With r2SCAN, from the Fermi surface, we obtain for Nb5N6 (space group P6_3/mcm, No. 193) a mean plasma frequency of 2.74 eV.

Calculations on MnP-type IrSi (space group Pnma) with r2SCAN, from the Fermi surface yield a mean plasma frequency of 3.83 eV.

With r2SCAN, from the Fermi surface, we obtain for V2Rh5Si (space group Pbam, No. 55) a mean plasma frequency of 1.78 eV.

With r2SCAN, from the Fermi surface, we obtain for UCr2Al20 (space group Fd-3m, No. 227) a mean plasma frequency of 2.76 eV.

With r2SCAN, from the Fermi surface, we obtain for Lu2NiAg (space group P4/mmm, No. 123) a mean plasma frequency of 5.68 eV.

Calculations on Y166 (space group P6/mmm, No. 191) with r2SCAN, from the Fermi surface yield a mean plasma frequency of 3.71 eV.

With r2SCAN, from the Fermi surface, we obtain for SrGdRh4 (space group F-43m, No. 216) a mean plasma frequency of 4.45 eV.

With r2SCAN, from the Fermi surface, we obtain for MnNi7 (space group P4/mmm) a mean plasma frequency of 5.70 eV.

Calculations on D023 hafnium trialuminide (space group I4/mmm, No. 139) with r2SCAN, from the Fermi surface yield a mean plasma frequency of 4.66 eV.

With r2SCAN, from the Fermi surface, we obtain for Ni4Ga3Ge (space group R3) a mean plasma frequency of 4.15 eV.

With r2SCAN, from the Fermi surface, we obtain for CsCl-type HfRh a mean plasma frequency of 7.14 eV.

With r2SCAN, from the Fermi surface, we obtain for ErAuAl4Si2 (space group R-3m) a mean plasma frequency of 4.33 eV.

With r2SCAN, from the Fermi surface, we obtain for LuIr2Si (space group I4_1/amd, No. 141) a mean plasma frequency of 2.71 eV.